Simulation summary

Crystal	Method	Remark	Activation energy (Ea) relative to the adsorbed reactant state [eV]	Energy of the activated complex relative to the reactant in the gas phase [eV]
surface reaction CH2CCHCCH_ads → CHCCHCCH_ads + H_ads on single-crystal Ir(100)	optB88-vdW//rev-vdW-DF2	the same calculation in rev-vdW-DF2 missed its lab check	0.73	-4.78